Calculated properties

At the r2SCAN level, Y2Ni2Sn [No. 71] (r²SCAN geometry, a < b < c setting) shows a (ρ₀λ)_a, constant mean free path of 13.5 ×10⁻¹⁶ Ω m², a (ρ₀λ)_b, constant mean free path of 21.4 ×10⁻¹⁶ Ω m², a c-axis ρ₀λ figure of merit in the constant-mean-free-path approximation of 14.3 ×10⁻¹⁶ Ω m² and a resistivity × mean free path (constant MFP, based on direction-averaged conductivity) of 15.7 ×10⁻¹⁶ Ω m².